Calculated properties

Within r²SCAN+rVV10, F-43m ZnSe(110) on F-43m CuBr(110) is found to have an interface separation energy of 0.723 J/m², a shortest distance across the interface of 2.32 angstrom and an interface dipole (ID) of -0.112 eV.
Within r²SCAN+rVV10, cubic SrF2 (110) on a tetragonal BaSrTi2O6 (110) [perovskite (100)] substrate, fit 2 is found to have an interface separation energy of 1.37 J/m², a shortest distance across the interface of 2.01 angstrom and an interface dipole (ID) of -1.14 eV.
Within r²SCAN+rVV10 with HSE06 band edges, 1L-HfNI/1L-WS2 is found to have a conduction band offset Ec(HfNI) − Ec(WS2) of -0.0675 eV.
scheelite ZrGeO4 (001) grown on orthorhombic GeAsSe (001) was studied in r²SCAN+rVV10 with HSE06 band edges, where its valence band offset Ev(ZrGeO4) − Ev(GeAsSe) equals -2.05 eV and its conduction band offset Ec(ZrGeO4) − Ec(GeAsSe) equals 1.50 eV.
Within r²SCAN+rVV10, fcc Cu (111) on a corundum-type Mg4Nb2O9 (0001) substrate, fit 2 (remark: this method failed a lab check: work of separation) is found to have an interface separation energy of 0.741 J/m².
a Zr3Ni/a-HfO2 stack was studied in r²SCAN with HSE06 band edges (remark: a learned potential made the glass; doubtful), where its Schottky barrier height for holes equals 4.37 eV.
Within r²SCAN+rVV10 with HSE06 band edges, cubic Si (111) grown on hexagonal InGaO3 (0001) is found to have a valence band offset Ev(Si) − Ev(InGaO3) of 2.95 eV and a conduction band offset Ec(Si) − Ec(InGaO3) of 0.766 eV.
a-AlN on 4H-SiC was studied in r2SCAN (remark: a learned potential made the glass), where its density of the dielectric equals 2.82 g/cm3 and its optical dielectric constant of the insulator equals 4.18.
Within r²SCAN+rVV10, cubic RuAl (110) on a Mn5Si3-type Ti5Si3 (10-10) substrate, fit 3 is found to have an interface separation energy of 4.80 J/m², a shortest distance across the interface of 2.32 angstrom and a ΔΦ (RuAl relative to Ti5Si3) of 1.15 eV.
face-centered cubic Pb (100) on a monoclinic As2S3 (010) substrate was studied in r²SCAN+rVV10, where its shortest distance across the interface equals 3.18 angstrom and its interface dipole (ID) equals -0.517 eV.
Cmcm Y3Ge4(001) on I222 Ag2BaSnS4(010) was studied in r²SCAN+rVV10 with HSE06 band edges (remark: this method failed a lab check: a barrier's change between two metals on one substrate), where its Schottky barrier height for electrons equals 0.878 eV and its Schottky barrier height for holes equals 0.443 eV.
Within r²SCAN+rVV10, hexagonal BaAgSb (11-20) on a rhombohedral Al2O3 (0001) substrate, fit 2 is found to have an interface separation energy of 1.11 J/m², a shortest distance across the interface of 2.61 angstrom and an interface dipole (ID) of -0.154 eV.
the CaO (001) (rock salt structure)/Ir (111) interface was studied in r²SCAN+rVV10 with HSE06 band edges, where its Schottky barrier height for electrons equals 3.29 eV.
Within r²SCAN+rVV10 with HSE06 band edges, tetragonal BaMoO4 (101) grown on tetragonal SnO2 (101) is found to have a valence band offset Ev(BaMoO4) − Ev(SnO2) of -0.483 eV and a conduction band offset Ec(BaMoO4) − Ec(SnO2) of 2.19 eV.
tetragonal Sn (100) on top of α-Li3N (11-20) was studied in r²SCAN+rVV10 with HSE06 band edges (remark: this method failed a lab check: a barrier's change between two metals on one substrate), where its Schottky barrier height for electrons equals 0.380 eV and its Schottky barrier height for holes equals 1.63 eV.
Mg3Ga2Se6 (C2, no. 5) was studied in r2SCAN, where its B0 equals 41 GPa.